With DFT (r2SCAN), we obtain for La3Cu2O4Se2 [I4/mmm] a net magnetic moment μ of 0.00 Bohr magnetons per atom.
Calculations on Cr3Fe5Bi8O24 [P1] with r²SCAN+U, an upper bound yield a potential well depth ΔE of the polar state of 10.4 meV per atom and an energy barrier for polarization reversal of 33.4 meV per atom.
With DFT (r2SCAN), we obtain for Cr2O3F [Pmn2_1] a shear modulus of elasticity of 97 GPa and an elastic modulus (E) of 253 GPa.
With DFT (r2SCAN), we obtain for MnPaGe [C2/m] a bulk modulus B of 125 GPa.
With DFT (r2SCAN), we obtain for AlOs6Sc4Si [P-3m1] a shear modulus of elasticity of 50 GPa and an elastic modulus (E) of 138 GPa.
With DFT (r2SCAN), we obtain for tolbachite (CuCl2) a net magnetic moment μ of 0.00 Bohr magnetons per atom.
Calculations on Hf5Sc2N8 [I4/mmm] with r²SCAN, from the optical spectrum yield a free-carrier plasma energy of 5.09 eV.
With Boltzmann equation in PET-MAD, on a structure that the potential relaxed and DFT didn't, we obtain for TcCuO4 [I4_1cd] (temperature: 300) a phonon ⟨Γ/ω⟩ at room temperature (MLIP, BTE) of 19.32 %.